Calculated properties

We ran PBEsol on VRu3 (I4/mmm) and found that its formation energy is -0.05 eV per atom.

When Sr₃Cu₂Sn₂ (Immm) is calculated with AM05 (remark: doubtful: it includes the strain energy of another functional's geometry), the formation energy is -0.36 eV per atom.